Task: estimate the r²SCAN+rVV10 result for Ni adatom on free-standing 1L 1H-MoS2 with a MoS6 nanopore (one Mo and all six S bonded to it absent) (where it lands, in a periodic sheet of 74 atoms).
Answer: energy of the highest occupied state referenced to the atom-side vacuum level -5.86 eV and E_LUMO vs. vacuum level on the side with the atom -5.47 eV

Q: What does scalar-relativistic Hartree-Fock give for a single gas-phase pair of neutral Ag and Hf atoms (lowest electronic state found, relative to the separate atoms) (remark: not checked against measurements)?
A: The interatomic potential at 0.4 Å is 7621.0 eV, the interatomic potential at 0.45 Å is 5269.5 eV, the interatomic potential at 0.5 Å is 3706.1 eV, the interatomic potential at 0.6 Å is 1982.8 eV, the interatomic potential at 0.7 Å is 1130.9 eV and the interatomic potential at 0.8 Å is 660.3 eV.

Task: estimate the hybrid DFT (HSE06) result for a defect pair of a Zn monovacancy and an In substitutional on Zn (V_Zn–In_Zn) in wurtzite ZnO (charge +1, spin 1, about Cs symmetry, nucleus: In with 4 O at 1.99 to 2.14 Å, part of the defect, 4.57 Å from the atom with the most spin).
Answer: Voronoi spin population of the atom -0.001 electrons

Q: What does r²SCAN+rVV10 give for 12.5 cat% Al-doped t-HfO2 (P42/nmc) with charge-compensating vacancies on 3.12% of the oxygen sites and dopants filling, one after another, neighboring cation layers normal to the polar-phase b axis (stress-free, Hf28Al4O62 cell) (remark: not checked against measurements)?
A: The pseudocubic short-axis length is 5.003 Å, the intermediate-length cell edge in the pseudocubic setting is 5.045 Å and the max(a_pc, b_pc, c_pc) is 5.107 Å.

Task: estimate the hybrid DFT (HSE06) result for Cl interstitial in amorphous In-Ga-Zn-O (In:Ga:Zn = 4:1:1) (at a site where it rests at charge -1 as a chloride ion, with Cl bonded to Ga at 2.57 Å, Zn at 2.72 Å, Zn at 2.82 Å, In at 2.82 Å, Fermi level at the conduction band minimum, against ½Cl2) (remark: a learned potential made the glass; not checked against measurements; one site in one model).
Answer: formation energy in charge state -1 -0.58 eV

Task: estimate the r²SCAN+rVV10 result for polar orthorhombic HfO2 (space group 29) with cation-site Ba at 3.12% and compensating O vacancies on 1.56% of the O sublattice ((111) film at +3% biaxial strain, one quasi-random Hf31BaO63 cell, uniform polarization reversal with oxygen crossing the cation planes, through Pbcm) (remark: this method missed its lab check; real films switch at far lower fields).
Answer: intrinsic coercive field for forward switching, from the steepest slope of the energy path 18.6 MV/cm and ideal coercive field from the steepest point of the switching energy profile, backward 16.4 MV/cm

Q: What does r²SCAN+rVV10 give for a full inhibitor layer of butylphosphonic acid (bound by BuPO3H2 + OH* → PC4H10O3* + H2O) on Cu2O(100) with 5.6 bridging OH per nm² (a model of copper's native oxide) (1.43 nm² cell, 5.6 molecules per nm²)?
A: The maximum gap diameter in the layer after loss of its most weakly bound molecule is 1.3 Å, the θ_vdW is 1, the maximum gap diameter, d_max is 0.0 Å and the ⟨z_top⟩ of the adsorbed molecules relative to the surface is 7.0 Å.

Q: What does TASK on r²SCAN geometries give for Cl-doped SnO2 (P42/mnm, 2.08% of O sites substituted, 1.1×10²¹ cm⁻³) (periodic array of neutral dopants, at the undoped r2SCAN lattice, site symmetry mm2, no spin-orbit coupling) (remark: the same calculation in HSE06 missed its lab check; another form is close in energy, and other methods may prefer it)?
A: The cc component of the optical mass tensor for undoped host bands rigidly filled to the same electron density is 0.366 m0 and the free-carrier optical mass for light polarized perpendicular to c (rigid-band host, equal electron concentration) is 0.442 m0.

Q: What does ωB97X-D3(BJ) give for gaseous HfH(iPr)3 (name: hydridotriisopropylhafnium)?
A: The ZPE is 7.679 eV.

Task: estimate the rev-vdW-DF2 result for CH2CHC(O)CHCHCHC/Rh(111) (remark: this method missed its lab check).
Answer: E_form (ref. CH4(g), H2O(g), H2(g)) 6.27 eV

Q: What does r²SCAN with HSE06 band edges give for a Na substitutional on Si (Na_Si) in alpha-Si3N4 (on the 6c site with 4 N neighbours at a mean 1.74 Å, with the pure elements as reservoirs) (remark: not converged with the cell's size; not checked against measurements)?
A: The ΔH_f (E_F = E_VBM + E_g/2) is 5.97 eV and the favoured charge state with the Fermi energy at the middle of the band gap is -1 e.

Task: estimate the r²SCAN+rVV10 result for one Pd atom on free-standing pristine monolayer 1T-PtS2 (where it lands) (remark: this method missed its lab check).
Answer: distance from the sheet's mid-plane 2.72 Å

Task: estimate the transition-state theory on RPBE//r²SCAN+rVV10 result for the reaction AsH3(g) + Cl* → AsH2* + HCl(g) (exchange with a surface group; the two bonds swap partners) at a surface Si atom on chlorine-terminated Si(111) surface (1.15 nm² cell) (remark: not checked against measurements).
Answer: log10 reaction rate (s⁻¹ per free site, from the gas, 1 Torr, 400 °C) -23.4, log10 reaction rate (s⁻¹ per free site, from the gas, 1 Torr, 600 °C) -17.5, log10 reaction rate (s⁻¹ per free site, from the gas, 1 Torr, 800 °C) -13.8 and log10 reaction rate (s⁻¹ per free site, from the gas, 1 Torr, 1000 °C) -11.2

Task: estimate the hybrid DFT (HSE06) result for interstitial Fe in wurtzite GaN (space group P63mc) (charge +1, spin 3/2, about C3v symmetry, nucleus: Ga with 4 N at 1.94 to 1.95 Å, 3.83 Å from the atom with the most spin, mean of 3 alike) (remark: the isotropic part lacks core polarization).
Answer: principal value of A(⁶⁹Ga) closest to zero 0.23 MHz, ⁶⁹Ga A-tensor eigenvalue of intermediate magnitude -0.44 MHz and ⁶⁹Ga A-tensor eigenvalue of largest magnitude -1.08 MHz

Task: estimate the LAK on r²SCAN geometries result for a Zn atom (bonded to 4 O; 3.46 Å from the defect) at an O vacancy holding one H (charge +1; as H on metal; the missing O was bonded to 2 In and 2 Zn; nearest metals Zn at 1.9 Å, In at 2.1 Å, In at 2.9 Å, Zn at 3.1 Å and Ga at 3.1 Å) in amorphous In-Ga-Zn oxide (In:Ga:Zn = 3:1:2) (remark: such values missed their lab check; a learned potential made the glass).
Answer: nuclear quadrupole coupling constant C_Q of ⁶⁷Zn -10.7 MHz

Task: estimate the HSE06 on r²SCAN geometries result for an O atom (bonded to 1 In and 2 Ga; 3.67 Å from the defect) at interstitial H (charge -1; as a hydroxyl; nearest metals Ga at 2.3 Å, Ga at 2.4 Å, Ga at 2.5 Å, In at 2.5 Å and In at 2.8 Å) in amorphous In-Ga-Zn-O (In:Ga:Zn = 2:3:1) (remark: such values missed their lab check; a learned potential made the glass; it may ionize in a larger cell; metals trap two of the electrons, and in HSE06 such forms are almost never as stable as charge +1).
Answer: C_Q (e²qQ/h) of ¹⁷O 5.76 MHz

Task: estimate the DD-PBE0 result for a substitutional chlorine impurity (Cl_O) in amorphous In-Ga-Zn-O of composition In:Ga:Zn = 1:3:6 (at an O site originally bonded to Ga at 1.82 Å, Ga at 1.83 Å, Zn at 1.98 Å, Fermi level at the conduction band minimum, against ½Cl2 and ½O2) (remark: a learned potential made the glass; not checked against measurements; one site in one model; the ion has left its site, so it's more like an interstitial near a neutral vacancy).
Answer: formation energy in charge state -1 2.50 eV

Task: estimate the optB88-vdW//r²SCAN+rVV10 result for the reaction MoCl5 → MoCl4* + Cl* at a full inhibitor layer of butylphosphonic acid (bound by BuPO3H2 → PC4H10O3* + ½ H2; 5.9 per nm²), less one molecule per cell, on bare Mo(110) (1.54 nm² cell) (remark: not checked against measurements; a product has no bond to the surface, and might desorb; the inhibitors move aside, over an unknown barrier; the reference layer relaxed to a lower form).
Answer: ΔE_rxn (separated reactants → adsorbed products) -1.76 eV

Q: What does LDA on PBEsol geometries give for randomly distributed O_C substitutional defects in titanium carbide TiC (space group Fm-3m, No. 225) (2.9 per 100 lattice sites, or 6% of the C sites)?
A: The g(E_F), electronic density of states per atom at the Fermi level is 0.18 states/(eV atom).

Q: What does PBE0-D3(BJ)//ωB97X-D3(BJ) give for the gas-phase ion-pair formation e⁻ + Ti(NMe2)(OH)3 → Ti(NMe2)(OH)2⁺ + OH⁻ + e⁻ (remark: not checked against measurements)?
A: The thermodynamic threshold energy at 0 K is 9.40 eV.

Task: estimate the ωB97X-D3(BJ) result for gaseous RhCp(C2H4)(CO)⁻ (doublet, anion of: carbonyl(cyclopentadienyl)(ethylene)rhodium).
Answer: Rh Hirshfeld charge 0.25 e, Hirshfeld (stockholder) charge of coordinated cyclopentadienyl -0.56 e, Hirshfeld charge on the C2H4 ligand -0.33 e, Hirshfeld partial charge on the carbonyl (CO) ligand -0.36 e, Rh Hirshfeld spin population 0.51 and total Hirshfeld spin population of the C5H5 fragment 0.17

Q: What does r²SCAN-D4//ωB97X-D3(BJ) give for the gas-phase dissociation In(MeCp)Me2 → In(MeCp)Me + CH3 (remark: not checked against measurements)?
A: The BDE at 0 K is 2.22 eV.

Task: estimate the ωB97M-V//PBE0-D3(BJ) result for the gas-phase reaction AlH2Br → AlBr + H2 (remark: this method missed its lab check on main-group barriers; the program warned about an electronic state).
Answer: activation enthalpy ΔH‡ at 298 K, one step 316.0 kJ mol⁻¹

Q: What does r²SCAN+rVV10 give for one tungsten atom on an unsupported 1T-PtS2 monolayer with two sulfur vacancies, one on each side, at the closest possible distance (at the transition state for passing through)?
A: The distance from the sheet's mid-plane is 0.32 Å, the Bader charge of W is 1.55 e, the Hirshfeld magnetic moment of W is 0.00 μB, the total magnetic moment is 0 μB, the nearest-neighbour W–Pt distance is 2.33 Å and the nearest-neighbour W–S distance is 2.37 Å.

Task: estimate the rev-vdW-DF2 result for the reaction Ir(MeCp)(cod)* + O* → Ir(cyclo[CCH2CH2CHCHCH2CH2CH])(MeCp)* + OH* on Ir(211) (cod: 1,5-cyclooctadiene).
Answer: r(C···H) of the scissile bond in the transition structure 1.39 Å, H-O bond length in the transition state (forming bond) 1.36 Å, modulus of the imaginary harmonic frequency of the transition structure on a rigid slab 1471 1/cm, Q_ads^TS (Bader, net) -0.84 e and zero-point energy correction to the forward activation energy -0.17 eV

Task: estimate the LDA on r²SCAN+rVV10 geometries result for a substrate-free HfO2 film 6 cation layers thick, cut parallel to the (101) plane of the tetragonal P42/nmc crystal (indexed on a 3.6 × 3.6 × 5.2 Å cell, bare, doped with 2 Dy for Hf and 1 O vacancy per 45 Å² cell, dopants in the middle layers) (remark: not checked against measurements; the doped film is only metastable).
Answer: solution energy (taking up bixbyite Dy2O3 and giving off monoclinic HfO2) -0.243 eV per Dy and vacuum-level step change abs(ΔE_vac(doped) − ΔE_vac(undoped)) 0.36 eV

Q: What does ωB97M-V//ωB97X-D3(BJ) give for gaseous OsI3⁻ (anion of: osmium triiodide)?
A: The spin multiplicity of the lowest electronic state is 5.

Q: What does ωB97M-V/C-PCM//B3LYP-D4 give for the wet-etch step in which aqueous OH⁻ breaks the Si-N bond of the SiCN cluster model Si(NH2)3-NHCH3 (3 further explicit waters, etchant at 1 mol/L, associative path) (remark: this method missed its lab check; in ωB97M-V/SMD it lies below a neighboring minimum, so is no barrier from that side)?
A: The relative free energy of the second transition structure (H transfer) at 25 °C, with the sum of the isolated reactants set to zero is 50.7 kJ mol⁻¹ and the Gibbs free energy of TS3 (Si-N bond cleavage) relative to the separated reactants at 25 °C is 26.4 kJ mol⁻¹.

Task: estimate the PBE0-D3(BJ)//ωB97X-D3(BJ) result for the gas-phase dissociative ionization e⁻ + SeMeBr → SeMe + Br⁺ + 2 e⁻ (remark: not checked against measurements).
Answer: thermodynamic threshold energy at 0 K 13.98 eV

Q: What does optB88-vdW//rev-vdW-DF2 give for the reaction 6 Pt(CH3)2(cod)(g) + 5 SiHCl3(g) → Pt6Si5(s) + 6 CH2CHCCH(g) + 12 C2H2(g) + 7 H2(g) + 12 CH3(g) + 15 HCl(g) (cod: 1,5-cyclooctadiene) (remark: this method missed its lab check, putting depositions too far uphill)?
A: The ΔE_elec of reaction is 68.58 eV, the reaction Gibbs energy at 200 °C with all gaseous species at partial pressures of 1 bar is 31.32 eV, the reaction Gibbs energy at 300 °C with all gaseous species at partial pressures of 1 bar is 24.74 eV and the reaction Gibbs energy at 400 °C with all gaseous species at partial pressures of 1 bar is 18.14 eV.

Q: What does rev-vdW-DF2 give for CHCHC adsorbed on the Al-terminated RuAl(100) surface?
A: The shortest C–Al bond length between adsorbate and surface is 1.95 Å, the shortest C–Ru bond length between adsorbate and surface is 2.52 Å, the carbon–carbon bond length in the adsorbate is 1.40 Å and the C–H bond length in the adsorbate is 1.10 Å.

Q: What does r²SCAN-D4//ωB97X-D3(BJ) give for the gas-phase dissociation SiMe2(vinyl) → SiMe2 + C2H3 (remark: not checked against measurements)?
A: The BDE at 0 K is 3.25 eV.